cubic Laves phase CaAl2, substitutional Zn on the Al site (Zn_{Al}), 1/16 substitution | r2SCAN | cell parameter a: 7.972 Å | avg. dopant–NN distance (6 neighbors): 2.799 Å | volumetric strain based on volume per atom: -0.510 %
Hf3 Se8 W1 (space group Pmm2), substitutional Bi on the Se site (Bi_{Se}) (site 4 of 4), 1/16 substitution | r²SCAN+rVV10 | cell parameter a: 3.513 Å | unit-cell edge length b: 13.27 Å | unit cell dimension c: 6.189 Å | avg. dopant–NN distance (3 neighbors): 3.166 Å | volumetric strain based on volume per atom: 0.510 %
As1 Ga1 (space group P-3m1) | PBE | cell parameter a: 3.764 Å | unit cell dimension c: 6.472 Å
Hf2 Se3 Te3 Zr1 (space group Cm), substitutional As on the Te site (As_{Te}) (next to 3 Hf), 16.7% As doping | PBE+D3(BJ) | cell parameter a: 14.23 Å | unit-cell edge length b: 3.773 Å | unit cell dimension c: 9.040 Å | avg. dopant–NN distance (3 neighbors): 2.650 Å | volumetric strain based on volume per atom: -3.388 %
wittichenite (Cu3BiS3), substitutional Se on the S site (Se_{S}) (site 2 of 3), 1/12 substitution | PBE | cell parameter a: 6.905 Å | unit-cell edge length b: 7.783 Å | unit cell dimension c: 10.46 Å | avg. dopant–NN distance (4 neighbors): 2.530 Å | volumetric strain based on volume per atom: 0.900 %
Re3MoO12 (space group P4/mmm), Cl substituting for O (site 4 of 4), 1 in 24 | r2SCAN | cell parameter a: 5.307 Å | unit cell dimension c: 7.466 Å | avg. dopant–NN distance (2 neighbors): 2.331 Å | volumetric strain based on volume per atom: -0.804 %
ilmenite-type NaBiO3, substitutional Mg on the Na site (Mg_{Na}), 1/6 substitution | r2SCAN | cell parameter a: 5.619 Å | unit cell dimension c: 15.36 Å | avg. dopant–NN distance (6 neighbors): 2.172 Å | volumetric strain based on volume per atom: -2.227 %
ordered Sn0.125Si0.875 (space group P-43m), substitutional Ga on the Si site (Ga_{Si}) (next to 3 Si and 1 Sn), 1/28 substitution | PBE | cell parameter a: 5.619 Å | avg. dopant–NN distance (4 neighbors): 2.466 Å | volumetric strain based on volume per atom: 0.443 %
Co1 Ni3 Si8 (space group Pmmm), substitutional Cu on the Ni site (Cu_{Ni}) (site 1 of 2), 1/6 substitution | PBE | cell parameter a: 3.852 Å | unit-cell edge length b: 5.432 Å | unit cell dimension c: 7.686 Å | avg. dopant–NN distance (8 neighbors): 2.405 Å | volumetric strain based on volume per atom: 1.732 %
Hf1 O4 Sn1 (space group Cmmm), substitutional In on the Sn site (In_{Sn}), 1-in-4 doping, with +3% equibiaxial strain parallel to (001), a {001} plane of the underlying tetragonal lattice | PBEsol | cell parameter a: 6.977 Å | unit-cell edge length b: 7.029 Å | unit cell dimension c: 3.161 Å | avg. dopant–NN distance (6 neighbors): 2.181 Å | volumetric strain based on volume per atom: 0.686 %
Bi1 S3 Sb1 (space group Cm) | r²SCAN+D3(BJ) | cell parameter a: 14.44 Å | unit-cell edge length b: 3.848 Å | unit cell dimension c: 9.263 Å | ρ: 5.532 g/cm³ | mean nearest-neighbour (NN) spacing: 2.538 Å | conventional-cell β: 95.27 deg
Cd3 Hg3 S2 Se4 (space group P3m1), substitutional Cl on the Se site (Cl_{Se}) (site 2 of 4), 1/12 substitution | r2SCAN | cell parameter a: 4.313 Å | unit cell dimension c: 21.18 Å | avg. dopant–NN distance (4 neighbors): 2.931 Å | volumetric strain based on volume per atom: 1.061 %